First-principles data

Formula & Symmetry & Case & Functional & eQV_zz/h (⁶⁷Zn) [MHz] & Integrated spin magnetization in the atom's Voronoi volume [electrons] \\
\hline
indium gallium zinc oxide (InGaZnO4) & P2/m, No. 10 & N_i center, Ga and Zn ordered in rows, charge 0, spin 1/2, about Cs symmetry, nucleus: Zn with 4 O at 1.96 to 1.99 Å, 3.22 Å from the atom with the most spin, mean of 2 alike & r2SCAN on HSE06 geometries & 9.73 & 0.001 \\
wurtzite zinc(II) oxide & - & Ag_Zn-N_O complex, charge -1, spin 1/2, about C3v symmetry, nucleus: Zn with 4 O at 1.97 to 2.01 Å, 2.96 Å from the atom with the most spin & r2SCAN on HSE06 geometries & 6.70 & 0.004 \\